First-principles data

Calculations on chlorine interstitial in a-In₂O₃ (averaged over sites, EF = CBM, ½Cl₂ reference) with HISS (remark: a learned potential made the glass; not checked against measurements) yield a defect formation energy, q = -1 of -0.76 eV.

With optB88-vdW//rev-vdW-DF2, we obtain for cyclo[CH₂CH₂CHCHCH] on the Si termination of IrSi(011) (axis setting b < a < c) (remark: the same calculation in rev-vdW-DF2 missed its lab check) a formation energy referenced to gas-phase CH₄ and H₂ of 3.76 eV.

With RPBE//rev-vdW-DF2, we obtain for Rh(CO)4 adsorbed on Rh(111) precovered with 4.0 CO per nm² (1.01 nm² cell) (remark: the same calculation in rev-vdW-DF2 missed its lab check on clean surfaces; a ligand is bound by another atom than usual) an E_f (vs. Rh(s), CH₄(g), H₂O(g), H₂(g)) of 6.61 eV and an adsorption energy difference from the bare surface (positive if weaker) of 0.39 eV.

With RPBE//rev-vdW-DF2, we obtain for SiHCl₂/C54-TiSi₂(111) (Si termination, CH₃CH(CH₃)O precoverage 4.4 nm⁻²) (1.36 nm² surface supercell) (remark: the same calculation in rev-vdW-DF2 missed its lab check on clean surfaces; the surface itself rearranges; the layer rearranges into a higher form than its reference, and a lower one may exist; an adsorbed state may be short-lived; the layer has a lower arrangement that the search missed; the search may have missed a lower arrangement of the layer) a formation energy relative to HCl(g), SiH₄(g) and H₂(g) of 0.48 eV and an adsorption energy difference from the bare surface (positive if weaker) of 1.86 eV.